crystal  symmetry  case  theory  remark  result
monoclinic hafnium dioxide  -  O-site Te, O site with Hf coordination number 3 and average bond distance 2.08 Å, supercell moment 1 μB for charge +3, 0 μB for charge +2, metastable atomic arrangement for charge +3  r²SCAN  it has rearranged away from the named sites; one charge is never the lowest (negative U); such energies were too low in their lab check  vertical emission energy if radiative (electron capture at charge +3) 2.47 eV; vertical photoionization energy (electron release from charge +2) 4.28 eV
wurtzite gallium(III) nitride  -  Ga-site vacancy, M_tot = 3 μ_B at q = 0, M_tot = 2 μ_B at q = -1  r²SCAN  the spin is unsure; such energies were too low in their lab check  vertical emission energy if radiative (electron capture at charge 0) 1.01 eV; vertical photoionization energy (electron release from charge -1) 1.74 eV; vertical emission energy if radiative (hole capture at charge -1) 0.62 eV; vertical photoionization energy (hole release from charge 0) 1.35 eV
β-Si3N4  P63/m  P on N's site, on the N site with 3 Si neighbours at a mean 1.73 Å, net spin 0 μB at charge +2 and 1 μB at charge +1  r²SCAN  one charge is never the lowest (negative U); such energies were too low in their lab check  vertical emission energy if radiative (electron capture at charge +2) 2.06 eV; vertical photoionization energy (hole release from charge +2) 2.93 eV
diamond cubic elemental silicon  -  Sn-vacancy complex, M_tot = 1 μ_B at q = +1, M_tot = 2 μ_B at q = 0  r²SCAN  it has rearranged away from the named sites; the spin is unsure; depends on the cell's size; such energies were too low in their lab check  vertical emission energy if radiative (electron capture at charge +1) 0.65 eV; vertical photoionization energy (electron release from charge 0) 0.68 eV; vertical emission energy if radiative (hole capture at charge 0) 0.09 eV; vertical photoionization energy (hole release from charge +1) 0.13 eV
4H-SiC  P63mc  Co on Si's site, on the hexagonal site of Si, net spin 0 μB at charge +1 and 1 μB at charge 0  r²SCAN  such energies were too low in their lab check  vertical emission energy if radiative (electron capture at charge +1) 1.50 eV; vertical photoionization energy (electron release from charge 0) 2.12 eV; vertical emission energy if radiative (hole capture at charge 0) 0.48 eV; vertical photoionization energy (hole release from charge +1) 1.11 eV
zinc-blende GaAs  F-43m  Pt on Ga's site, net spin 1 μB at charge 0 and 0 μB at charge -1  r²SCAN  the spin is unsure; a lower electronic state was found; such energies were too low in their lab check  vertical emission energy if radiative (electron capture at charge 0) 0.23 eV; vertical photoionization energy (electron release from charge -1) 0.52 eV; vertical emission energy if radiative (hole capture at charge -1) 0.44 eV; vertical photoionization energy (hole release from charge 0) 0.73 eV
beta-gallia  -  interstitial C atom, N↑ − N↓ equivalent to 0 μB at q = 0 and 1 μB at q = -1, higher-lying local minimum at q = 0  DD-r2SCAN  a lower electronic state was found; the host also self-traps holes; such values missed their lab check  vertical emission energy if radiative (hole capture at charge -1) 2.47 eV
α-aluminium oxide  -  Al-site Cr, M_tot = 2 μ_B at q = +1, M_tot = 3 μ_B at q = 0  HISS  such values missed their lab check  vertical emission energy if radiative (electron capture at charge +1) 6.54 eV; vertical photoionization energy (electron release from charge 0) 8.96 eV; vertical emission energy if radiative (hole capture at charge 0) 0.49 eV; vertical photoionization energy (hole release from charge +1) 2.91 eV
α-quartz silicon dioxide  -  O-site As, M_tot = 0 μ_B at q = +3, M_tot = 1 μ_B at q = +2  r²SCAN  it has rearranged away from the named sites; an unsure charge correction; a lower state was found; such energies were too low in their lab check  vertical emission energy if radiative (electron capture at charge +3) 4.27 eV; vertical photoionization energy (hole release from charge +3) 2.34 eV
cubic indium sesquioxide  -  In-site Ga, 6-coordinate In site, mean In–O bond length 2.18 Å, spin-only moments 1 μB (charge +1) and 0 μB (charge 0)  HSE  such energies were too low in their lab check  vertical emission energy if radiative (electron capture at charge +1) 1.17 eV
InGaZnO₄ (indium gallium zinc oxide)  P2/m  Ga-site Co, cation-ordered structure, total magnetic moment 4 μB for q = 0 and 3 μB for q = -1  DD-r2SCAN  such values missed their lab check  vertical emission energy if radiative (electron capture at charge 0) 0.41 eV; vertical photoionization energy (electron release from charge -1) 2.65 eV; vertical emission energy if radiative (hole capture at charge -1) 1.43 eV; vertical photoionization energy (hole release from charge 0) 3.67 eV
wurtzite zinc(II) oxide  -  O-site N, M_tot = 1 μ_B at q = 0, M_tot = 0 μ_B at q = -1  HSE  this level is far from its measurements; such energies were too low in their lab check  vertical emission energy if radiative (electron capture at charge 0) 0.41 eV; vertical photoionization energy (electron release from charge -1) 1.82 eV; vertical emission energy if radiative (hole capture at charge -1) 0.73 eV; vertical photoionization energy (hole release from charge 0) 2.14 eV